Simulation summary

In4PAs3 (Pmm2), -2.4% biaxial strain in the (001) plane | PET-MAD-S 1.6 (machine-learned potential) | cell volume per atom 27 A^3/atom